Computed values

According to PBEsol, AlInN5ScY2 (Imm2) (remark: doubtful: the cell and its end members may not have kept one structure) has an energy of mixing from Sc3InAlN5 and Y3InAlN5 in the Imm2 structure of 8.686 meV/atom.